Calculations on the (101) face of Hf<sub>5</sub>Ru<sub>4</sub>Ni (space group P4/mmm, No. 123) (slab thickness = 12.5 Å) with GGA-PBEsol (remark: doubtful: the cells may differ in a second way, such as a distortion that only some of them made, so their differences needn't come from the stated change) yield a density of states within about 0.2 eV of the Fermi level of 0.686 states/eV per atom.
With optB86b-vdW, we obtain for Ti replacing W (Ti<sub>W</sub>) (site 2 of 2) in Ta<sub>5</sub>W<sub>2</sub>CN<sub>6</sub> (space group P3m1, No. 156) (25% Ti-doped) a density of states within about 0.4 eV of the Fermi level of 0.308 states/eV per atom.